Computed values

Formula	Space group	Case	Functional	Remark	Lowest stable charge state [e]
ordered Hf0.5Zr0.5O2	P-1	gold interstitial, ordered alloy	hybrid DFT (HSE06)	a further charge may be stable; a lower state may be missing; the carriers may be the host's own; a charge may not be stable; this method missed its lab check	-1